Calculations on W2MoSe6 (space group P-6m2) (ε_biax = -1.5% in the (0001) plane) with GFN1-xTB (tight binding) (remark: doubtful: it relaxed to a cell whose proportions differ from the given one's by over 8%) yield a cell volume per atom of 19 Å^3/atom.